Calculations on trigonal ordered Sn₀.₁₂₅Ge₀.₁₂₅Si₀.₇₅ (P3m1, no. 156) with PET-MAD-S 1.6 (machine-learned potential) (remark: without LO-TO splitting) yield a highest-frequency Γ mode without LO–TO splitting of 486 cm-1. With PBEsol, we obtain for tetragonal CaAlIn (I4/mmm, no. 139) (remark: without LO-TO splitting) a highest-frequency Γ mode without LO–TO splitting of 237 cm-1. Calculations on cubic ZnSn₂ (Fm3̄m, no. 225) with PBEsol (remark: without LO-TO splitting) yield a highest-frequency Γ mode without LO–TO splitting of 121 cm-1. With r2SCAN, we obtain for monoclinic CaAuO₂ (C2/m, no. 12) (remark: without LO-TO splitting) a highest-frequency Γ mode without LO–TO splitting of 585 cm-1. Calculations on In2Se5S (P1) (+1% uniaxial strain along [001]) with HSE06+D3(BJ) (remark: without LO-TO splitting) yield a highest-frequency Γ mode without LO–TO splitting of 310 cm-1. Calculations on monoclinic InAu₂Bi (Pm, no. 6) (8 GPa) with r2SCAN (remark: without LO-TO splitting) yield a highest-frequency Γ mode without LO–TO splitting of 140 cm-1. With PBEsol, we obtain for monoclinic NiAuBi₃ (P2₁/m, no. 11) ([010]–[001] shear strain: +6.75%) (remark: without LO-TO splitting) a highest-frequency Γ mode without LO–TO splitting of 214 cm-1. Calculations on YRu2Ga3 (P6/mmm) with PET-MAD-S 1.6 (machine-learned potential) (remark: without LO-TO splitting) yield a highest-frequency Γ mode without LO–TO splitting of 283 cm-1.